First-principles data

Formula	Space group	Method	Result
GeSi4C5	Cm, monoclinic	GFN1-xTB (tight binding)	directionally averaged hole effective mass (harmonic mean) 0.699 m_e
β-tin elemental silicon	-	PBEsol	frequency of the lowest Γ-point optical mode (negative values denote imaginary frequencies) 119.1 cm-1
CO2	P3221	PBE	calculated direct band gap 6.434 eV
NaSb	P4/mmm, tetragonal	PBE	frequency of the lowest Γ-point optical mode (negative values denote imaginary frequencies) 120.3 cm-1